| compound | space group | theory | formation energy [eV per atom] |
|---|---|---|---|
| tetragonal Al4NPAs2 | No. 82 | PBEsol | -0.61 |
| rhombohedral Zn2Mg3O5 | No. 166 | MACE-MPA-0+D3(BJ) (machine-learned potential) | -2.37 |